[r²SCAN+rVV10 shifted to the HSE06 gap] monoclinic F6 Sn2 Zn1 (No. 12): onset of direct absorption at 1 per μm = 4.95 eV, calculated onset above band gap = 0.37 eV, onset of direct absorption at 10 per μm = 5.28 eV, direct absorption at 589 nm = 0.00 per μm, efficiency of an ideal solar cell 0.5 μm thick by direct absorption = 0.0 %
[r²SCAN+rVV10 shifted to the HSE06 gap] trigonal Cl6 Cs1 Li1 Re1 (No. 149): onset of direct absorption at 1 per μm = 3.22 eV, calculated onset above band gap = 0.09 eV, onset of direct absorption at 10 per μm = 4.63 eV, direct absorption at 589 nm = 0.00 per μm, efficiency of an ideal solar cell 0.5 μm thick by direct absorption = 1.6 %
[r²SCAN+rVV10 shifted to the HSE06 gap] monoclinic C12H18O2S (No. 5): onset of direct absorption at 1 per μm = 4.67 eV, calculated onset above band gap = 0.08 eV, onset of direct absorption at 10 per μm = 5.26 eV, direct absorption at 589 nm = 0.00 per μm, efficiency of an ideal solar cell 0.5 μm thick by direct absorption = 0.0 %
[r²SCAN shifted to the HSE06 gap] orthorhombic Be2 O7 Ra1 Si2 (No. 31): onset of direct absorption at 1 per μm = 7.83 eV, calculated onset above band gap = 0.54 eV, onset of direct absorption at 10 per μm = 8.64 eV, direct absorption at 589 nm = 0.00 per μm, efficiency of an ideal solar cell 0.5 μm thick by direct absorption = 0.0 %
[r²SCAN+rVV10 shifted to the HSE06 gap] FrSmZnSe3 (Cmcm) (remark: 4f levels left out): onset of direct absorption at 1 per μm = 3.05 eV, calculated onset above band gap = 0.15 eV, onset of direct absorption at 10 per μm = 3.55 eV, direct absorption at 589 nm = 0.00 per μm, efficiency of an ideal solar cell 0.5 μm thick by direct absorption = 3.8 %
[r²SCAN shifted to the HSE06 gap] orthorhombic Cd2 Mg1 S3 (No. 36): onset of direct absorption at 1 per μm = 2.96 eV, calculated onset above band gap = 0.02 eV, onset of direct absorption at 10 per μm = 4.03 eV, direct absorption at 589 nm = 0.00 per μm, efficiency of an ideal solar cell 0.5 μm thick by direct absorption = 5.0 %
[r²SCAN+rVV10 shifted to the HSE06 gap] triclinic Cs1 S3 Sn1 (No. 2): onset of direct absorption at 1 per μm = 2.93 eV, calculated onset above band gap = 0.21 eV, onset of direct absorption at 10 per μm = 3.53 eV, direct absorption at 589 nm = 0.00 per μm, efficiency of an ideal solar cell 0.5 μm thick by direct absorption = 4.7 %
[r²SCAN shifted to the HSE06 gap] Ag3WO3F3 (R3): onset of direct absorption at 1 per μm = 3.82 eV, calculated onset above band gap = 0.62 eV, onset of direct absorption at 10 per μm = 4.46 eV, direct absorption at 589 nm = 0.00 per μm, efficiency of an ideal solar cell 0.5 μm thick by direct absorption = 0.3 %
[r²SCAN+U shifted to the HSE06 gap] rhombohedral B6 Bi1 Fe1 O18 Sr6 (No. 148): onset of direct absorption at 1 per μm = 3.70 eV, calculated onset above band gap = 0.43 eV, onset of direct absorption at 10 per μm = 4.69 eV, direct absorption at 589 nm = 0.00 per μm, efficiency of an ideal solar cell 0.5 μm thick by direct absorption = 0.7 %
[r²SCAN+rVV10 shifted to the HSE06 gap] orthorhombic Ba3 Cl1 Ga1 S4 (No. 62): onset of direct absorption at 1 per μm = 4.47 eV, calculated onset above band gap = 0.27 eV, onset of direct absorption at 10 per μm = 4.87 eV, direct absorption at 589 nm = 0.00 per μm, efficiency of an ideal solar cell 0.5 μm thick by direct absorption = 0.0 %
[r²SCAN shifted to the HSE06 gap] orthorhombic F2 S1 Th1 (No. 59): onset of direct absorption at 1 per μm = 4.06 eV, calculated onset above band gap = 0.05 eV, onset of direct absorption at 10 per μm = 4.39 eV, direct absorption at 589 nm = 0.00 per μm, efficiency of an ideal solar cell 0.5 μm thick by direct absorption = 0.0 %
[r²SCAN shifted to the HSE06 gap] LiEuSiO4 (P21/c): onset of direct absorption at 1 per μm = 3.64 eV, calculated onset above band gap = 0.08 eV, onset of direct absorption at 10 per μm = 3.71 eV, direct absorption at 589 nm = 0.00 per μm, efficiency of an ideal solar cell 0.5 μm thick by direct absorption = 0.7 %
[r²SCAN shifted to the HSE06 gap] monoclinic Bi2 K3 O12 P3 (No. 15): onset of direct absorption at 1 per μm = 5.39 eV, calculated onset above band gap = 0.05 eV, onset of direct absorption at 10 per μm = 5.78 eV, direct absorption at 589 nm = 0.00 per μm, efficiency of an ideal solar cell 0.5 μm thick by direct absorption = 0.0 %
[r²SCAN shifted to the HSE06 gap] orthorhombic Nd2 O4 Se1 Si1 (No. 57) (remark: 4f levels left out): onset of direct absorption at 1 per μm = 3.74 eV, calculated onset above band gap = 0.11 eV, onset of direct absorption at 10 per μm = 3.90 eV, direct absorption at 589 nm = 0.00 per μm, efficiency of an ideal solar cell 0.5 μm thick by direct absorption = 0.5 %
[r²SCAN+U+rVV10 shifted to the HSE06 gap] monoclinic As1 Cl6 Co1 Cs1 (No. 5): onset of direct absorption at 1 per μm = 3.73 eV, calculated onset above band gap = 0.00 eV, onset of direct absorption at 10 per μm = 4.76 eV, direct absorption at 589 nm = 0.00 per μm, efficiency of an ideal solar cell 0.5 μm thick by direct absorption = 0.4 %
[r²SCAN+rVV10 shifted to the HSE06 gap] Pr2(C2O4)3·6H2O (P-1) (remark: 4f levels left out): onset of direct absorption at 1 per μm = 5.48 eV, calculated onset above band gap = 0.56 eV, onset of direct absorption at 10 per μm = 6.28 eV, direct absorption at 589 nm = 0.00 per μm, efficiency of an ideal solar cell 0.5 μm thick by direct absorption = 0.0 %
[r²SCAN+rVV10 shifted to the HSE06 gap] monoclinic Cl2 F1 Hg1 Rb1 (No. 11): onset of direct absorption at 1 per μm = 3.91 eV, calculated onset above band gap = 0.11 eV, onset of direct absorption at 10 per μm = 4.64 eV, direct absorption at 589 nm = 0.00 per μm, efficiency of an ideal solar cell 0.5 μm thick by direct absorption = 0.1 %
[r²SCAN shifted to the HSE06 gap] monoclinic Na2 O6 Sc2 Tc1 (No. 12): onset of direct absorption at 1 per μm = 3.75 eV, calculated onset above band gap = 0.24 eV, onset of direct absorption at 10 per μm = 5.09 eV, direct absorption at 589 nm = 0.00 per μm, efficiency of an ideal solar cell 0.5 μm thick by direct absorption = 0.5 %
[r²SCAN shifted to the HSE06 gap] RbAl(SeO4)2 (P-3m1): onset of direct absorption at 1 per μm = 6.17 eV, calculated onset above band gap = 0.93 eV, onset of direct absorption at 10 per μm = 6.68 eV, direct absorption at 589 nm = 0.00 per μm, efficiency of an ideal solar cell 0.5 μm thick by direct absorption = 0.0 %
[r²SCAN+rVV10 shifted to the HSE06 gap] monoclinic C10H6Br6HgN2 (No. 12): onset of direct absorption at 1 per μm = 3.90 eV, calculated onset above band gap = 0.33 eV, onset of direct absorption at 10 per μm = 4.55 eV, direct absorption at 589 nm = 0.00 per μm, efficiency of an ideal solar cell 0.5 μm thick by direct absorption = 0.1 %
[r²SCAN+rVV10 shifted to the HSE06 gap] monoclinic Ce2 La1 Rb3 Se6 (No. 12): onset of direct absorption at 1 per μm = 3.24 eV, calculated onset above band gap = 0.22 eV, onset of direct absorption at 10 per μm = 5.08 eV, direct absorption at 589 nm = 0.00 per μm, efficiency of an ideal solar cell 0.5 μm thick by direct absorption = 1.4 %
[r²SCAN+rVV10 shifted to the HSE06 gap] orthorhombic Cl3 Cu1 K1 Tl1 (No. 63): onset of direct absorption at 1 per μm = 3.37 eV, calculated onset above band gap = 0.22 eV, onset of direct absorption at 10 per μm = 4.35 eV, direct absorption at 589 nm = 0.00 per μm, efficiency of an ideal solar cell 0.5 μm thick by direct absorption = 1.8 %
[r²SCAN shifted to the HSE06 gap] monoclinic F7 Fr3 Th1 (No. 8): onset of direct absorption at 1 per μm = 7.73 eV, calculated onset above band gap = 0.45 eV, onset of direct absorption at 10 per μm = 8.95 eV, direct absorption at 589 nm = 0.00 per μm, efficiency of an ideal solar cell 0.5 μm thick by direct absorption = 0.0 %
[r²SCAN+rVV10 shifted to the HSE06 gap] triclinic C12H24Cl2CuMn2N4O8 (No. 2): onset of direct absorption at 1 per μm = 5.78 eV, calculated onset above band gap = 2.47 eV, onset of direct absorption at 10 per μm = 6.76 eV, direct absorption at 589 nm = 0.00 per μm, efficiency of an ideal solar cell 0.5 μm thick by direct absorption = 0.3 %
[r²SCAN shifted to the HSE06 gap] hexagonal Eu1 N7 Si4 Y1 (No. 186): onset of direct absorption at 1 per μm = 2.91 eV, calculated onset above band gap = 0.13 eV, onset of direct absorption at 10 per μm = 4.29 eV, direct absorption at 589 nm = 0.00 per μm, efficiency of an ideal solar cell 0.5 μm thick by direct absorption = 5.4 %
[r²SCAN+rVV10 shifted to the HSE06 gap] monoclinic ordered K1.5Na0.5InBr3 (No. 12): onset of direct absorption at 1 per μm = 3.74 eV, calculated onset above band gap = 0.17 eV, onset of direct absorption at 10 per μm = 4.15 eV, direct absorption at 589 nm = 0.00 per μm, efficiency of an ideal solar cell 0.5 μm thick by direct absorption = 0.4 %
[r²SCAN shifted to the HSE06 gap] Ba3CuNb2O9 (C2/m): onset of direct absorption at 1 per μm = 3.62 eV, calculated onset above band gap = 0.12 eV, onset of direct absorption at 10 per μm = 4.52 eV, direct absorption at 589 nm = 0.00 per μm, efficiency of an ideal solar cell 0.5 μm thick by direct absorption = 0.8 %
[r²SCAN+rVV10 shifted to the HSE06 gap] K6Br5Cl (C2/m): onset of direct absorption at 1 per μm = 5.77 eV, calculated onset above band gap = 0.01 eV, onset of direct absorption at 10 per μm = 6.55 eV, direct absorption at 589 nm = 0.00 per μm, efficiency of an ideal solar cell 0.5 μm thick by direct absorption = 0.0 %
[r²SCAN+U+rVV10 shifted to the HSE06 gap] monoclinic H12 N6 Ni1 O4 (No. 12): onset of direct absorption at 1 per μm = 3.84 eV, calculated onset above band gap = 0.19 eV, onset of direct absorption at 10 per μm = 5.80 eV, direct absorption at 589 nm = 0.00 per μm, efficiency of an ideal solar cell 0.5 μm thick by direct absorption = 0.3 %
[r²SCAN+rVV10 shifted to the HSE06 gap] C4H7NO6P2S2 (P-1): onset of direct absorption at 1 per μm = 3.97 eV, calculated onset above band gap = 0.10 eV, onset of direct absorption at 10 per μm = 4.08 eV, direct absorption at 589 nm = 0.00 per μm, efficiency of an ideal solar cell 0.5 μm thick by direct absorption = 0.0 %
[r²SCAN+rVV10 shifted to the HSE06 gap] tetragonal Br2 Cs2 F4 Zr1 (No. 139): onset of direct absorption at 1 per μm = 5.77 eV, calculated onset above band gap = 0.03 eV, onset of direct absorption at 10 per μm = 5.88 eV, direct absorption at 589 nm = 0.00 per μm, efficiency of an ideal solar cell 0.5 μm thick by direct absorption = 0.0 %
[r²SCAN shifted to the HSE06 gap] triclinic Hf3 O12 Sn1 Sr4 (No. 2): onset of direct absorption at 1 per μm = 6.11 eV, calculated onset above band gap = 0.18 eV, onset of direct absorption at 10 per μm = 6.56 eV, direct absorption at 589 nm = 0.00 per μm, efficiency of an ideal solar cell 0.5 μm thick by direct absorption = 0.0 %